Calculated properties

compound & symmetry & system & theory & remark & result \\
\hline
tungsten carbide W$_2$C & P$\bar{3}$1m & platinum at an interstitial site & r2SCAN & not checked against measurements & solution energy of Pt relative to bulk Pt 4.46 eV \\
isolated Ru adatom at the A-type step (square microfacet) of Ru(0001), with every third edge site occupied by Sn & - & - & transition-state theory on PBEsol & the same calculation in r2SCAN+rVV10 missed its lab check on barriers; the adatom is metastable, as it's lower once it enters or rearranges the surface; functionals disagree on its spin; the added element's arrangement is assumed; the prefactor is assumed, and may be tenfold off & step-edge exchange rate per path for adatom descent at 25 °C 38000 s⁻¹; step-edge exchange rate per path for adatom descent at 100 °C 1.5e+06 s⁻¹; step-edge exchange rate per path for adatom descent at 250 °C 9.8e+07 s⁻¹; step-edge exchange rate per path for adatom descent at 400 °C 1e+09 s⁻¹ \\
unpassivated (110) face of rutile-structured TiO$_2$ & - & ordered monolayer of the carboxylic acid C13H23F3O2 (R-COOH → RCOO* + H*, R = 12,12,12-trifluorododecyl, H* on a surface anion), molecules packed at 3.49 per nm², 2 to a cell & rev-vdW-DF2 & this kind of calculation missed its lab check; sensitive to the slab's thickness; such tilts were far too large & avg. tail tilt vs. surface normal 49.5 ° \\
hydroxylated α-Al2O3(1-102), with 4.1 terminal OH and 4.1 bridging OH per nm² & - & C atom (in CH3; bonded to 3 H, and to Al of the surface) of reacted AlMe3 (split into C2H6Al (on Al and O) and CH3 (on Al)), coverage 0.82 per nm² & r²SCAN ΔSCF on r²SCAN+rVV10 geometries & its lab check passed, but had no case like this; other products may be lower & C 1s binding energy (referenced to the vacuum level of the adsorbate-free surface, calibrated to one measured line) 287.51 eV \\
reaction Ru(dmbd)(CO)3(g) + Al(CH3)3(g) → RuAl(s) + 9/4 CHCCCH(g) + 3 CO(g) + 29/4 H2(g) & - & dmbd: 2,3-dimethylbutadiene & optB88-vdW//rev-vdW-DF2 & this method missed its lab check, putting depositions too far uphill & electronic reaction energy ΔE$_r$ 13.51 eV; ΔG$_{rxn}$ (200 °C, each gas at 1 bar) 5.26 eV; ΔG$_{rxn}$ (300 °C, each gas at 1 bar) 3.88 eV; ΔG$_{rxn}$ (400 °C, each gas at 1 bar) 2.50 eV \\
N_O defect near the interface of SiO$_2$ with the polar faces of GaN & - & 1.2 Å deep in a-SiO$_2$ on N-face GaN (000$\bar{1}$), interface 2, 2 Si neighbours & HSE06 & one site in one model; this method missed its lab check & isotropic N-14 hyperfine coupling constant of the atom with the largest spin density, charge state +2 31.2 MHz \\
a-In–Ga–Zn–O with cation ratio In:Ga:Zn = 5:1:3 & - & Ga atom (bonded to 5 O at 1.84 to 1.99 Å), no defects, quench #5 & r²SCAN with semicore states & such values missed their lab check; a learned potential made the glass; the sign means little, as η is near 1 & ⁷¹Ga NMR quadrupolar coupling parameter C_Q -11.7 MHz \\
a shorted capacitor of polar (Pca21) ZrO2 (111) between Ru(0001) electrodes & - & 6 cation planes thick, hcp Ru strained to fit the film, abrupt single-domain model, polarization counted from cubic fluorite, with 1/2 F added for each outermost cation at its top interface, polarized toward the top interface & PBEsol on r²SCAN+rVV10 geometries & not checked against measurements; the film became distorted at an interface; includes any change in the interface's reconstruction & energy change from the stoichiometric interface (relative to F2 at 0 K, uncorrected) -3.39 eV per F added \\
one adsorbed Ta atom on an Os(0001) substrate & - & - & PBEsol & the same calculation in r2SCAN+rVV10 missed its lab check on barriers & lowest-barrier direction's hop activation energy 0.585 eV \\
diamond cubic Si & Fd$\bar{3}$m & pair made of a substitutional platinum impurity and a substitutional antimony impurity, most stable geometry for each charge state & r2SCAN & the spin is unsure & lowest principal value of the defect elastic dipole, q = -1, Fermi energy at the valence-band maximum (expansion positive) -3.0 eV; elastic dipole P$_{mid}$ (intermediate eigenvalue, positive for outward expansion of the crystal), charge -1, E$_F$ = VBM 10.9 eV; highest elastic dipole principal value for the defect with charge -1, Fermi level at the top of the valence band (expansion positive) 11.4 eV \\
MgO & Fm-3m & B on Mg's site next to Ga on Mg's site, charge 0, Cs symmetry, local vibrational mode: the 2nd highest of 3 & HSE06 at r²SCAN's lattice & its lab check passed, but had no case like this & ν$_{harm}$ 1103 cm⁻¹ \\
t-phase ZrO$_2$ (space group P42/nmc) with 3.12 cation% Ga and 3.12 cation% V & - & fully relaxed Zr$_{30}$GaVO$_{64}$ supercell, one special quasi-random structure & r²SCAN+rVV10 & - & CN_eff(O) 3.1; average bond length of O 2.113 Å \\
the reaction AlH(CH3)2* → Al(CH3)2* + H* on Al-terminated Al3Ti(110) precovered with 3.6 N(CH3)2 per nm² & - & 1.4 nm² cell & rev-vdW-DF2 & this method missed its lab check on clean surfaces' barriers; the layer rearranges into a higher form than its reference, and a lower one may exist; an adsorbed state may be short-lived; it may split as it lands; only an estimate, as no saddle converged & activation energy from the adsorbed reactant 0.01 eV \\
gaseous POBr3 & - & name: tribromooxophosphorus & G0W0@ωB97X-D3(BJ)//ωB97X-D3(BJ) & - & ionization energy of occupied level 1, counted from the highest, degenerate levels grouped 11.2 eV; ionization energy of occupied level 2, counted from the highest, degenerate levels grouped 11.2 eV; ionization energy of occupied level 3, counted from the highest, degenerate levels grouped 11.9 eV; ionization energy of occupied level 4, counted from the highest, degenerate levels grouped 12.6 eV; ionization energy of occupied level 5, counted from the highest, degenerate levels grouped 14.8 eV; ionization energy of occupied level 6, counted from the highest, degenerate levels grouped 15.5 eV \\
SiC & F$\bar{4}$3m & stretched equally in all directions within (100), thickness unconstrained & RPBE & not checked against measurements & theoretical strength σ$_{th}$ under biaxial loading (first maximum of true stress vs. strain) 48.7 GPa; biaxial ε$_{eng}$ at σ$_{peak}$ 28 % \\
In$_2$O$_3$ in the amorphous phase & - & O atom (bonded to 3 In; 2.90 Å from the defect) at interstitial H (charge -1; as H on metal; nearest metals In at 1.9 Å, In at 2.0 Å, In at 2.8 Å, In at 3.0 Å and In at 3.3 Å) & r2SCAN & such values missed their lab check; a learned potential made the glass; usually not the lowest form at this charge & electric quadrupole coupling constant C_Q of the O-17 nucleus 5.39 MHz; electric field gradient asymmetry parameter 0.52 \\